First-principles data

At the r2SCAN ΔSCF on r2SCAN+rVV10 geometries level, a Cl atom (bonded to W) of intact adsorbed WCl5 on bare TiN(100) surface (coverage 0.86 × 10¹⁴ cm⁻²) (remark: not checked against measurements) shows an initial-state part of the Cl 2p3/2 shift (relative to Cl bonded to H in gaseous HCl, after adding the adsorbate-free surface's work function) of -3.36 eV.
According to G0W0@ωB97X-D3(BJ)//ωB97X-D3(BJ), gaseous MoO2(Me-amd)2 (name: bis(N,N'-dimethylacetamidinato)dioxomolybdenum) (remark: not checked against measurements) has a binding energy of occupied level 7 (counted from the highest, with levels of like energy grouped) of 11.2 eV, a binding energy of occupied level 8 (counted from the highest, with levels of like energy grouped) of 11.3 eV, a binding energy of occupied level 9 (counted from the highest, with levels of like energy grouped) of 11.8 eV, a binding energy of occupied level 10 (counted from the highest, with levels of like energy grouped) of 12.4 eV, a binding energy of occupied level 11 (counted from the highest, with levels of like energy grouped) of 12.7 eV and a binding energy of occupied level 12 (counted from the highest, with levels of like energy grouped) of 13.0 eV.
According to HSE06 on r2SCAN geometries, GaP (F-43m) with 6.25% of the P atoms replaced by Si (1.5×10²¹ cm⁻³) (periodically repeated neutral dopants, lattice constants fixed at the undoped r2SCAN values, no SOC) (remark: not checked against measurements; the mass is rough, as the band is strongly mixed) has a band velocity relative to the undoped band's (corrected for the array's band folding, at the Fermi surface) of 1.03.
According to r2SCAN molecular dynamics, one impact of a neutral 35 eV Ar atom on reconstructed F-terminated a-SiO2 surface (incident along the normal, aimed at a point 0.1 Å from the highest atom, which is F, on a line that passes 0.10 Å from F 0.8 Å above the top and 1.02 Å from Si 0.4 Å below the top, slab at 0 K) (remark: the slab is thin for this impact; one trajectory, not a mean; a learned potential made the glass) has a greatest depth of the Ar (below the host's highest atom, negative above it) of 3.77 Å.
At the r²SCAN level, interstitial C paired with Cu substituting for Mo in Mo (Im-3m) (108-site cell, d_pair = 1.89 Å, 4 host neighbors in common, CN(C–Mo) = 5) (remark: not checked against measurements; the interaction reaches far, so further shells and periodic images may matter) shows a binding energy (positive if they attract) of 0.811 eV.
At the PW6B95-D3(BJ)//ωB97X-D3(BJ) level, WBr5 + GeH4 → WHBr4 + GeH3Br (gas-phase ligand exchange) (remark: not checked against measurements; strong spin-orbit coupling is left out) shows a reaction enthalpy at 298 K of 8.4 kJ/mol.
According to r2SCAN+rVV10 on r2SCAN geometries, one impact of a neutral 25 eV Ar atom on hydroxylated monoclinic HfO2(-111) with 2.3 singly coordinated and 2.3 bridging OH per nm², after OH-for-Cl exchange at 4.6 per nm² (incident along the surface normal, aim point 0.1 Å from the topmost Hf, trajectory 1.97 Å from Cl (1.2 Å above the top) and 0.10 Å from Hf (0.3 Å below the top), T = 0 K, at peak force on the projectile) (remark: not checked against measurements; one trajectory, not a mean) has a potential energy (relative to the slab at rest and the projectile far away) of 18.23 eV.
At the r2SCAN+rVV10 level, a surface Si atom (bonded to H and 2 Si, and to C of the adsorbate; 1.4 Å below the adsorbate-free surface's top heavy atom) beside reacted CH2 (inserted into a surface Si-Si bond) on Si(100)-2×1 surface saturated with H–Si–Si–OH dimers, all oriented the same way within a row (coverage 0.85 × 10¹⁴ cm⁻²) (remark: the surface is metastable, as it has a lower form; other products may be lower) shows a bond length Si-H of 1.50 Å, a bond length Si-Si of 2.35 Å and a bond length Si-C (to the adsorbate) of 1.89 Å.
At the DD-PBE0 on r2SCAN geometries level, interstitially incorporated Co in amorphous Ta2O5 (averaged over cells with only the lowest-energy site of each counted) (remark: not checked against measurements; a learned potential made the glass) shows a transition level above valence band (+3/+2) of 1.52 eV and a transition level above valence band (+2/+1) of 4.28 eV.
According to HISS, a missing titanium atom in rutile TiO2 (net spin moment: 1 μB for charge -1, 0 μB for charge -2, metastable defect configuration for charge -2) (remark: one charge is never the lowest (negative U); depends on the cell's size; such values missed their lab check) has a vertical emission energy if radiative (electron capture at charge -1) of 0.18 eV and a vertical photoionization energy (electron release from charge -2) of 3.69 eV.
At the RPBE on r2SCAN+rVV10 geometries level, a shorted capacitor of wurtzite AlN (0001) between Ru(0001) electrodes (8 cation planes thick, hcp Ru strained to fit the film, abrupt single-domain model, with 1/3 H added for each outermost cation at its top interface, polarized toward the top interface) (remark: not checked against measurements; sensitive to the k-mesh in the reference capacitor) shows a shift of the top interface's electron barrier from the stoichiometric interface's of -0.09 eV.
At the rev-vdW-DF2//r2SCAN+rVV10 level, the ligand transfer F* + Ga(NMe2)3 → NMe2* + GaF(NMe2)2, which hands NMe2 to a top Zr atom (originally bonded to 6 F) on β-ZrF4(100) surface (1.54 nm² slab cell) (remark: r2SCAN+rVV10 missed its lab check on barriers; a lower path may exist; a more strongly bound state lies off this path) shows an overall barrier (largest rise from any state to a later one, desorption included) of 1.47 eV.
According to DD-PBE0 on HSE06 geometries, technetium replacing aluminum in α-Al2O3 (R-3c) (charge +1, spin 3/2, about C3 symmetry, nucleus: Al with 6 O at 1.82 to 2.05 Å, 2.72 Å from the atom with the most spin) has a quadrupole coupling eQVzz/h of ²⁷Al of 6.19 MHz and a net spin on the atom (in its Voronoi cell) of 0.001 electrons.
According to r2SCAN+rVV10, the ligand transfer F* + SOCl2 → Cl* + SOFCl, which hands Cl to a top Li atom (originally bonded to 5 F) on LiF (100) (1.18 nm² slab cell) (remark: this method missed its lab check on barriers; a lower path may exist) has an activation barrier (from the adsorbed state) of 1.16 eV, a transition-state energy (relative to the separated reactants) of 0.72 eV, a reverse barrier (from the adsorbed products) of 0.94 eV and an overall barrier (largest rise from any state to a later one, desorption included) of 1.16 eV.
According to r²SCAN, an O atom (bonded to 1 In, 1 Ga and 1 Zn; 2.54 Å from the defect) at interstitial H (charge -1; as H on metal; nearest metals Zn at 1.8 Å, In at 1.8 Å, In at 2.7 Å, Zn at 3.3 Å and Zn at 3.3 Å) in amorphous indium gallium zinc oxide with an atomic ratio of In:Ga:Zn = 3:2:1 (remark: not checked against measurements; a learned potential made the glass; usually not the lowest form at this charge; without the cell's charged background, about 0.2 eV higher per unit of positive charge; with the core hole its sign may differ) has an initial-state O 1s binding-energy shift (relative to its element's mean in the defect-free film) of -0.80 eV and an initial-state O 1s binding-energy shift (relative to the same atom without the defect) of -0.35 eV.
According to PBEsol on HSE06 geometries, aluminum replacing tin adjacent to aluminum replacing tin in rutile SnO2 (P42/mnm) (charge -1, spin 1/2, about Cs symmetry, nucleus: Al with 6 O at 1.89 to 2.11 Å, part of the defect, 2.11 Å from the atom with the most spin) has a quadrupole coupling eQVzz/h of ²⁷Al of -3.29 MHz and a net spin on the atom (in its Voronoi cell) of -0.006 electrons.
According to HSE06-D3(BJ)//r2SCAN+rVV10, the etch step (*Ge)GeCl3 + Br(g) → *Ge• + GeBrCl3(g) (Br• breaking the last Ge-Ge back bond; once the site has reacted with 2 Cl2) on Ge(100) 2×1 with both atoms of every dimer bearing one Cl (1.28 nm² slab cell) (remark: not checked against measurements; includes the strain of a crowded layer) has a desorption energy of the gaseous product of 0.43 eV.
According to LAK on r2SCAN geometries, a Zn atom (bonded to 4 O; 2.53 Å from the defect) at an O vacancy holding one H (charge -1; as H on metal; the missing O was bonded to 2 Ga and 1 Zn; nearest metals Ga at 1.8 Å, Ga at 1.8 Å, Zn at 2.4 Å, Zn at 3.0 Å and Zn at 3.3 Å) in amorphous Ga-Zn-O with Ga:Zn = 1:1 (remark: such values missed their lab check; a learned potential made the glass; metals trap two of the electrons) has a quadrupole coupling C_Q of ⁶⁷Zn of -28.1 MHz.
According to HSE06 on r2SCAN geometries, an O atom (of a hydroxyl; neighbours Ga at 1.89 Å (which has 5 O), Ga at 1.90 Å (4 O); H at 1.002 Å; 1.0 Å from the defect) at interstitial H (charge -1; as a hydroxyl; nearest metals Ga at 2.3 Å, Ga at 2.4 Å, Ga at 2.6 Å, Ga at 2.7 Å and Ga at 2.8 Å) in amorphous indium gallium zinc oxide with an atomic ratio of In:Ga:Zn = 1:4:1 (remark: such values missed their lab check; a learned potential made the glass; metals trap two of the electrons, and in HSE06 such forms are almost never as stable as charge +1; includes a lasting rearrangement of the glass) has a quadrupole coupling C_Q of ¹⁷O of 5.91 MHz and a field-gradient asymmetry η of 0.43.
According to RPBE at r2SCAN's lattice, fluorine at an interstitial site adjacent to boron replacing gallium in wurtzite GaN (P63mc) (net charge 0, C1 with pseudo-Cs symmetry) has a bond length B-F (at the defect) of 1.403 Å.
According to LAK on r2SCAN geometries, an O atom (bonded to 3 Ga; 3.15 Å from the defect) at an O vacancy holding two H (charge +2; as one H on metal and a hydroxyl; the missing O was bonded to 3 Ga; nearest metals Ga at 1.8 Å, Ga at 1.9 Å, Ga at 2.3 Å, Ga at 3.0 Å and Ga at 3.7 Å) in amorphous Ga2O3 (remark: such values missed their lab check; a learned potential made the glass) has a quadrupole coupling C_Q of ¹⁷O of 4.26 MHz.
According to HSE, Co on La's site in hexagonal La2O3 (P-3m1) (charge -1, spin 3/2, about C3v symmetry, nucleus: Co with 4 O at 2.00 to 2.08 Å, part of the defect and with the most spin) (remark: transition-metal guests' couplings missed their lab check; the orbital term is left out, and may be large) has a principal ⁵⁹Co hyperfine value (smallest in size) of -73.0 MHz, a principal ⁵⁹Co hyperfine value (middle in size) of -73.0 MHz, a principal ⁵⁹Co hyperfine value (largest in size) of -206 MHz and a core-polarization part of the isotropic ⁵⁹Co hyperfine coupling of -228 MHz.
At the r2SCAN+rVV10//rev-vdW-DF2 level, CO on Si-terminated MnP-type RhSi(011) (cell axes b < a < c) pre-covered with 2.5 Cl/nm² (slab cell with a surface area of 1.58 nm²) (remark: the same calculation in rev-vdW-DF2 missed its lab check on clean surfaces) shows an adsorption energy (negative if bound) of -1.46 eV and a change in adsorption energy from the clean surface (positive if weaker) of -0.14 eV.
At the PBEsol ΔSCF on r2SCAN+rVV10 geometries level, a C atom (in C7H9Ru; bonded to 3 H and C) of the adsorbed product of the step Ru(EtCp)2 → Ru(EtCp)* + EtCp* on uncovered (0001) face of ruthenium (coverage 0.99 × 10¹⁴ cm⁻²) (remark: its lab check passed, but had no case like this; the product may have lower forms) shows a core-level C 1s binding energy (from the Fermi level, calibrated to one measured line) of 284.72 eV.
At the optB88-vdW//rev-vdW-DF2 level, CH2 adsorbate on Ir(111) predosed with 1.9 hfac per square nanometre (1.61 nm² cell, hfac: hexafluoroacetylacetonate) (remark: the same calculation in rev-vdW-DF2 missed its lab check on clean surfaces) shows a formation energy (against CH4(g) and H2(g)) of 0.66 eV.
At the r2SCAN+rVV10 level, one He atom in a-La2Si2O7 (at one cell's bottleneck, in a ring of 2 La, 2 Si and 4 O atoms, centred 1.91 Å from the nearest atom of the undisturbed glass, closest contact He to O 2.24 Å, at the transition state) (remark: a learned potential made the glass) shows a Bader charge of He of -0.04 e, a largest displacement of an atom of the glass of 0.51 Å and a strain energy of the glass of 0.30 eV.
At the harmonic transition-state theory on r2SCAN+rVV10//rev-vdW-DF2 level, the surface step Al(CH3)2Cl2* + TiCl3* → Ti(CH3)Cl3* + Al(CH3)Cl2* on the aluminum-terminated (110) face of Al3Ti (remark: the same calculation in rev-vdW-DF2 missed its lab check on barriers; the barrier may be too low, as DFT didn't follow the whole path; only an estimate, as no saddle converged) shows a log10 of the backward rate constant in s⁻¹ (300 °C, per site at unit coverages) of 0.1.
At the PBE0-D3(BJ)/SMD//B3LYP-D4 level, water-induced Ge–N bond breaking at an oxidized germanium nitride surface under aqueous conditions (cluster model: GeF3-NHGe(OH)3) (3 additional explicit water molecules, pure water, associative mechanism) (remark: this method missed its lab check) shows a Gibbs energy barrier at 25 °C (largest rise from the reactants or any minimum reached first) of 40.1 kJ/mol and a log10 of the Eyring rate per bond in s⁻¹ (25 °C, in pure water) of 5.8.
At the PBE0-D3(BJ)/SMD//B3LYP-D4 level, the acid hydrolysis of the Si–Si bond in the silicon cluster model SiHF2-SiH3 by H3O⁺ in aqueous solution (with 3 extra explicit water molecules and 1 M etchant, via an associative route) (remark: this method missed its lab check; the change with temperature is unreliable; probably too high, as the hydronium must stay beside the bond) shows a log10 of the Eyring rate per bond in s⁻¹ (80 °C, 1 mol/L of etchant) of -10.6 and a log10 of the Eyring rate per bond in s⁻¹ (160 °C, 1 mol/L of etchant) of -8.2.
According to r²SCAN, an In atom (bonded to 6 O; 3.91 Å from the defect) at an O vacancy (charge +2; the missing O was bonded to 2 In, 1 Ga and 1 Zn; nearest metals In at 2.0 Å, Ga at 2.1 Å, In at 2.6 Å, Zn at 2.8 Å and Zn at 3.2 Å) in amorphous indium gallium zinc oxide with an atomic ratio of In:Ga:Zn = 3:1:2 (remark: not checked against measurements; a learned potential made the glass; includes a lasting rearrangement of the glass; without the cell's charged background, about 0.2 eV higher per unit of positive charge; with the core hole its sign may differ) has an initial-state In 1s binding-energy shift (relative to its element's mean in the defect-free film) of -0.04 eV and an initial-state In 1s binding-energy shift (relative to the same atom without the defect) of 0.39 eV.
According to r2SCAN+rVV10, polar orthorhombic Hf0.5Zr0.5O2 (space group 29) with a cation-site Ce fraction of 12.5% ((001) film, 0% biaxial strain, Hf14Zr14Ce4O64 SQS cell, homogeneous polarization switching via the tetragonal phase) (remark: not checked against measurements) has a switching barrier of 42.3 meV per formula unit, an energy of the reversed state relative to the start, with the dopants left in place of 3.5 meV per formula unit and a spontaneous polarization (half the charge switched along c) of 48.2 μC/cm².
At the B3LYP-D4/C-PCM level, the fifth transition state in the aqueous cleavage of the Si-O bond of SiF3-OSi(OH)3 (a cluster model of SiO2) by H3PO4 (4 further explicit waters, etchant at 1 mol/L, associative path; at this point: Si-O breaks) (remark: the vibrations don't confirm a saddle) shows a Si-O distance (bond to the leaving group) of 2.802 Å and a magnitude of the imaginary frequency of 22 cm-1.